Computed values

We ran r2SCAN meta-GGA on the HoY7O12 (011) surface (I2_12_12_1, no. 24) and found that its surface energy is 1.36 J/m2. We ran r2SCAN with spin-orbit coupling on MgHg7Te8 (F-43m, no. 216) and found that its inversion energy by r2SCAN (negative if inverted) is -0.36 eV. When murdochite-type Ni6MnO8 (Fm-3m) is calculated with r2SCAN meta-GGA, the formation energy is -1.35 eV/atom. When CaCo2Si2 (I4/mmm) is calculated with r2SCAN meta-GGA, the least Grüneisen parameter of a zone-centre line above 50 cm⁻¹ is 0.85, the highest zone-centre line's Grüneisen parameter is 1.12, the highest zone-centre line's slope with pressure is 3.84 cm⁻¹ per GPa, the highest vibration at Γ, without the longitudinal shift is 401 cm⁻¹, the highest Raman-active line's slope with pressure is 3.84 cm⁻¹ per GPa and the bulk modulus under hydrostatic pressure is 117 GPa. We ran r2SCAN meta-GGA on the Sc3ZrO (01-12) surface (R3m, no. 160) and found that its surface energy is 1.62 J/m2. When Sc2TeSe2 (Immm) is calculated with r2SCAN's bands fitted to HSE06's (with spin-orbit coupling), the band gap of the bands used, in HSE06 with spin-orbit coupling is 0.89 eV. We ran a model fitted to full electron-phonon transport (PBEsol, on bands fitted to HSE06's) on CuCdAlS3 (C222_1, no. 20) (carriers: electrons) and found that its peak power factor with electrons is 5.2 μW/(cm K²). When LaNb3O9 (P2_1/m, no. 11) is calculated with HSE06 hybrid DFT, the magnetic moment is 0.00 μB/atom. We ran G0W0 from r2SCAN (with r2SCAN's spin-orbit coupling added) on Zr3SnO8 (P1, no. 1) and found that its calculated least direct gap by G0W0 with spin-orbit coupling is 5.52 eV and its calculated excess of the least direct gap over the band gap by G0W0 with spin-orbit coupling is 0.02 eV. When Bi6CoO12 (P-1, no. 2) is calculated with r2SCAN meta-GGA, the shear modulus is 34 GPa and the Young's modulus is 88 GPa. We ran HSE06 hybrid DFT on Ba7SiN6 (Pbcn) and found that its calculated least direct gap is 1.87 eV. We ran r2SCAN meta-GGA on ThNCl (P4/nmm, no. 129) and found that its shear modulus is 45 GPa and its Young's modulus is 115 GPa.